Simulation summary

SnAs, (100) film, about 8 Å thick, with Ga for the outermost Sn / r²SCAN (remark: doubtful) / density of states within about 0.2 eV of the Fermi energy: 0.340 states/eV per atom
plutonium nickel carbide (PuNiC2) [Amm2] / rVV10 / density of states within about 0.2 eV of the Fermi energy: 1.251 states/eV per atom / mean Fermi velocity ⟨v_F⟩: 1.072 10⁵ m/s / DOS spin polarization near E_F: 76.96 % / maximum local spin moment: 4.698 Bohr magnetons
PdAg5 [Cmmm], (100) surface, 8.1 Å film / HSE / density of states within about 0.2 eV of the Fermi energy: 0.207 states/eV per atom
RhCoPt2 [R-3m], (11-20) surface, 5.4 Å film / r²SCAN / density of states within about 0.2 eV of the Fermi energy: 1.007 states/eV per atom / DOS spin polarization near E_F: -63.57 % / maximum local spin moment: 2.312 Bohr magnetons
Co2Pt, (110) film, about 7 Å thick ({100} on the underlying cubic axes), with Rh for the outermost Co / BEEF-vdW / density of states within about 0.2 eV of the Fermi energy: 1.321 states/eV per atom / DOS spin polarization near E_F: -34.09 % / maximum local spin moment: 1.922 Bohr magnetons
CaRh2Si2 [I4/mmm], (100) surface, 4.0 Å film / r²SCAN+SOC (remark: doubtful) / density of states within about 0.2 eV of the Fermi energy: 0.556 states/eV per atom
intermetallic Ba2Mg2ScBi4 [C2/m], (001) facet, film thickness 7.2 Å / r²SCAN (remark: doubtful) / density of states within about 0.2 eV of the Fermi energy: 0.483 states/eV per atom
Au3CuIn [Pmmn] / r²SCAN / density of states within about 0.2 eV of the Fermi energy: 0.334 states/eV per atom
intermetallic NbCu2 [P6/mmm] / r²SCAN+D3(BJ)-ATM / density of states within about 0.2 eV of the Fermi energy: 0.275 states/eV per atom / mean Fermi velocity ⟨v_F⟩: 5.826 10⁵ m/s
iron germanide (Fe9Ge) [C2/m], (010) facet, film thickness 7.9 Å / HSE12s / density of states within about 0.2 eV of the Fermi energy: 0.244 states/eV per atom / DOS spin polarization near E_F: -13.44 % / maximum local spin moment: 3.377 Bohr magnetons
intermetallic Sc3RuAg2, film with its surfaces parallel to the (110) planes, slab thickness of about 9 Å, surface indexed in the ordered cell / r²SCAN / density of states within about 0.2 eV of the Fermi energy: 0.806 states/eV per atom
Hf3Si [Pm-3m], (111) surface, 12.2 Å film / GAM / density of states within about 0.2 eV of the Fermi energy: 1.057 states/eV per atom
magnesium platinum palladium germanide (Mg4PtPdGe2), film with its surfaces parallel to the (11-20) planes, about 9 Å thick, with cadmium in place of the outermost magnesium / GGA-PBEsol / density of states within about 0.2 eV of the Fermi energy: 0.283 states/eV per atom
intermetallic Pt2Ni8Ga [C2/m], (110) facet, film thickness 10.4 Å / HISS / density of states within about 0.2 eV of the Fermi energy: 0.217 states/eV per atom / DOS spin polarization near E_F: 1.74 % / maximum local spin moment: 0.971 Bohr magnetons
intermetallic Ir2Rh [Immm], (001) facet, film thickness 12.1 Å / r²SCAN+SOC / density of states within about 0.2 eV of the Fermi energy: 1.270 states/eV per atom
Ta5W4Ru, (110) film, about 9 Å thick, with Ni for the outermost Ru / HSE / density of states within about 0.2 eV of the Fermi energy: 0.603 states/eV per atom